Calculations on VTiHf$_{2}$O$_{8}$ [Pm, no. 6] (+0.75% biaxial strain in the (010) plane) with DFT (PBEsol) yield a largest local spin magnetic moment μ$_{spin}$ of 0.916 μ_B, an energy difference ΔE with respect to the unstrained lattice of 1.237 meV atom⁻¹ and an average in-plane stress (tensile positive) of 1.624 GPa.